Simulation summary

When aqueous [CdF2(H2O)4] (distorted octahedral, singlet) is calculated with ωB97M-V/SMD//B3LYP-D4 with no outer waters, the HOMO level is -11.049 eV, the LUMO eigenvalue (state may have diffuse character) is 0.428 eV, the continuum solvation free energy ΔG_solv is -217.3 kJ mol⁻¹ and the total dipole moment is 14.34 D.
We ran rev-vdW-DF2//r²SCAN+rVV10 on the reaction SiH3* → SiH* + H2(g) (elimination from an adsorbed fragment; the group's H leaves with one of its own H atoms) at the two atoms of one dimer (Ge-SiH3 and Ge-H) on H/Ge(001)-(2×1), H-covered everywhere but the reaction site (2.56 nm² supercell) (remark: not checked against measurements) and found that its activation energy barrier (Ea) is 2.04 eV and its reverse activation energy from the adsorbed products is 0.33 eV.
When the addition reaction MoO2F2 + HCl → MoO(OH)ClF2 in the gas phase is calculated with transition-state theory with Eckart tunneling on ωB97M-V//ωB97X-D3(BJ) (remark: not checked against measurements; part of the path wasn't followed, so the barrier may be higher; may be far slower at low pressure), the decadic logarithm of the reaction rate constant in cm³ per molecule per second at 100 °C in the high-pressure limit is -21.1, the decadic logarithm of the reaction rate constant in cm³ per molecule per second at 200 °C in the high-pressure limit is -19.5, the decadic logarithm of the reaction rate constant in cm³ per molecule per second at 300 °C in the high-pressure limit is -18.4 and the decadic logarithm of the reaction rate constant in cm³ per molecule per second at 400 °C in the high-pressure limit is -17.6.
When BaAu2Sb2 [No. 11] (crystal structure from r2SCAN, cell edges b, a, c in order of increasing length) is calculated with PBEsol + Boltzmann transport with a constant mean free path (remark: not checked against measurements; without dispersion, so weakly bound layers or chains may lie too far apart), the [ρ(B) − ρ(0)]/ρ(0) (orbital, B ⊥ J, mean of three axes, Bλ = 100 T nm) is 3.4 %, the [ρ(B) − ρ(0)]/ρ(0) (orbital, B ⊥ J, mean of three axes, Bλ = 1000 T nm) is 76 %, the longitudinal orbital magnetoresistance Δρ/ρ at Bℓ = 100 T nm, averaged over three axes is 1.5 % and the longitudinal orbital magnetoresistance Δρ/ρ at Bℓ = 1000 T nm, averaged over three axes is 26 %.
We ran HSE06 ΔSCF on r²SCAN+rVV10 geometries on a surface Ga atom (bonded to 3 O, and to N of the adsorbate; 1.0 Å below the adsorbate-free surface's top heavy atom) beside reacted Ta(NMe2)5 (turned into C10H31N5Ta (with H from the slab, on Ga and O)) on a-InGaZnO4 functionalized with OH at 6.9 groups/nm² (at a coverage of 0.86/nm²) (remark: its lab check passed, but had no case like this; one small patch, and a learned potential made the glass; the surface is metastable, as it has a lower form; its calibration, in a metal, may not carry over; other products may be lower) and found that its Ga 2p3/2 BE (vs. E_vac of the adsorbate-free surface, one-point calibration to experiment) is 1122.18 eV.
We ran ωB97M-V without VV10//ωB97X-D3(BJ) on gaseous CF3CH2I (name: 1,1,1-trifluoro-2-iodoethane) and found that its permanent dipole moment is 1.81 D.
We ran HSE06 on r²SCAN geometries on 3C-SiC (F-43m) with Te on 3.12% of the C sites (1.5×10²¹ cm⁻³) (periodic array of neutral dopants, at the undoped r2SCAN lattice, no spin-orbit coupling) (remark: not checked against measurements) and found that its change in VBM energy due to doping, with the host atom cores as reference is 0.064 eV, its valence-band-edge spectral weight after doping is 87 %, its Te share of the VB edge is 12 %, its CBM energy of the doped crystal relative to the pristine CBM, after alignment at the host cores is -0.276 eV, its band-unfolding weight of the CBM state is 98 % and its projection of the CBM state onto Te is 4.3 %.
We ran transition-state theory on optB88-vdW//r²SCAN+rVV10 on the reaction C6H13* + H2 → C6H14 + H* at a full inhibitor layer of hexanethiol (bound by HexSH → C6H13* + S* + ½ H2; 2.6 per nm²) on clean Mo(110) (surface cell area 1.54 nm², p = 10 Pa) (remark: r2SCAN+rVV10 missed its lab check on layers' densities and losses; the loss may only thin the layer) and found that its log10(r_net / s⁻¹) per site at 150 °C, competing reactions neglected is 0.1, its log10(r_net / s⁻¹) per site at 250 °C, competing reactions neglected is 0.6, its log10(r_net / s⁻¹) per site at 350 °C, competing reactions neglected is 0.9 and its log10(r_net / s⁻¹) per site at 450 °C, competing reactions neglected is 1.2.